DFT results

HSE06 ΔSCF on r2SCAN+rVV10 geometries gives a C atom (in C6H16NSi; bonded to H, N and 2 C; one of 2 alike) of reacted SiH3(NiPr2) (split into C6H16NSi (on Hf and O) and H (on Hf)) on bare monoclinic HfO2(001) (coverage 0.95 per nm²) (remark: not checked against measurements; the surface is metastable, as it has a lower form; other products may be lower) a core-level C 1s binding-energy shift (relative to C bonded to H, N and 2 C in gaseous SiH3(NiPr2)) of -0.08 eV.